Crystal, Case, Functional, Remark, Result
amorphous InGaZnO4 of low density (5.24 g/cm³), "In atom (neighbours O at 2.08, 2.09, 2.21, 2.23, 2.29 and 2.56 Å; nearest metal Zn at 2.84 Å; 5.76 Å from the defect) at an O vacancy (charge +1; the missing O was bonded to 1 In, 1 Ga and 1 Zn; nearest metals In at 2.3 Å, Zn at 2.6 Å, Zn at 2.8 Å, Ga at 2.9 Å and In at 3.1 Å)", r²SCAN, not checked against measurements; a learned potential made the glass; it may ionize in a larger cell; this method's Ga and In couplings were 30 to 70% too small in two measured radicals; the isotropic part lacks core polarization; this form is never the stable one in HSE06, isotropic ¹¹⁵In HFCC 85.6 MHz; ¹¹⁵In hyperfine coupling tensor principal component (smallest in magnitude) 85.2 MHz; ¹¹⁵In hyperfine coupling tensor principal component (intermediate in magnitude) 85.2 MHz; ¹¹⁵In hyperfine coupling tensor principal component (largest in magnitude) 86.4 MHz
"bare, unpassivated (100) MgO", "surface Mg atom (bonded to 5 O, and to N of the adsorbate; 0.3 Å above the adsorbate-free surface's top heavy atom) beside the adsorbed product of the step SiMe3(NMe2) → SiMe3* + NMe2*, at a coverage of 0.71/nm²", PBEsol ΔSCF on r²SCAN+rVV10 geometries, "its lab check passed, but had no case like this; the product may have lower forms", Mg 2p3/2 core-level shift with respect to the substrate line 0.05 eV
*SiHBr → *SiBr + *H on NbSi₂(10-12) (Si-terminated), -, optB88-vdW//rev-vdW-DF2, the same calculation in rev-vdW-DF2 missed its lab check, "intrinsic activation energy of the surface step, from the adsorbed reactant 0.04 eV"
gaseous Ga(iPr)2, name: diisopropylgallium, ωB97M-V//ωB97X-D3(BJ), not checked against measurements, vertical ionization potential 6.60 eV; adiabatic ionization energy (AIE) 5.65 eV; vertical first electron affinity 0.72 eV; AEA 1.13 eV; anion vertical detachment energy 1.37 eV
gaseous InCl(NMe2)2, name: chlorobis(dimethylamido)indium, ωB97X-D3(BJ), -, net atomic charge of indium in the Hirshfeld scheme 0.66 e; net atomic charge of chlorine in the Hirshfeld scheme -0.29 e; sum of Hirshfeld atomic charges within each NMe2 ligand -0.19 e
amorphous In-Ga-Zn oxide (In:Ga:Zn = 3:1:2), "O atom (neighbours Ga at 1.84 Å (which has 4 O), Ga at 1.87 Å (4 O), Ga at 2.04 Å (5 O); H at 2.11 Å; 2.11 Å from the defect) at interstitial H (charge -1; as H on metal; nearest metals In at 1.7 Å, Ga at 1.9 Å, Zn at 2.9 Å, Ga at 3.0 Å and Ga at 3.2 Å)", LAK ΔSCF on r²SCAN geometries, "not checked against measurements; a learned potential made the glass; usually not the lowest form at this charge; without the cell's charged background, about 0.2 eV higher per unit of positive charge", O 1s BE shift vs. mean O BE of the defect-free film -0.09 eV
reaction RuI(g) + e⁻ → Ru⁺(g) + I⁻(g) + e⁻, -, r²SCAN-D4//ωB97X-D3(BJ), "not checked against measurements; includes a large, rough spin-orbit shift; an atom's spin-orbit lowering may be too small", thermochemical onset at 0 K 7.16 eV
decomposition of adsorbed Ni(CO)₄ to adsorbed Ni(CO)₃ and adsorbed CO on Ni/Si-terminated NiSi(111), -, rev-vdW-DF2, this method missed its lab check, "intrinsic activation energy of the surface step, from the adsorbed reactant 0.22 eV; transition-state energy referenced to the vapor-phase reactant -0.93 eV"
Zn(iPr)2 adsorbed on bare Cu(111), molecularly adsorbed at 0.67 per nm², rev-vdW-DF2, "the same calculation in r2SCAN+rVV10 missed its lab check; at best metastable, as a reacted form is lower in r2SCAN+rVV10", E_ads (negative for stable adsorption) -1.05 eV
Fe dopant on the Al sublattice at the (11-20)-plane 180° domain wall in wurtzite AlN, "wall: armchair IDB, defect charge: 0, wall area per defect: 107 Å²", LDA on r²SCAN+rVV10 geometries, not checked against measurements, "defect binding energy at the domain wall, where positive values favour binding 0.014 eV; energy difference between the two domains (absolute value) 0.000 eV"
4H-SiC, "N_{C}–Vac_{Si} center, 4H polytype, charge 0, spin 3/2, on the hexagonal site of C and the quasi-cubic site of Si, about Cs symmetry, nucleus: Si with 4 C at 1.84 to 1.89 Å, 1.84 Å from the atom with the most spin, mean of 3 alike", DD-PBE0 on HSE06 geometries, a state with opposed spins is lower; not HSE06's ground state, site spin magnetisation (Voronoi-cell integration) 0.011 electrons
"thermal ALD of Ru on Ru(0001) from Ru(C6H6)(tmm), then HI, then H2", "doses: 10 Pa for 2 s then 100 Pa for 10 s then 100 Pa for 10 s, with 5 s purges, tmm: trimethylenemethane", a mean-field microkinetic model on r²SCAN+rVV10//rev-vdW-DF2 (worse than guessing on published processes), "this model missed its lab check; the model has no sink for the precursor's carbon, so any that stays limits growth; no sign that the precursor is stable", "upper bound of the ALD temperature window, 50–400 °C scan 400 °C"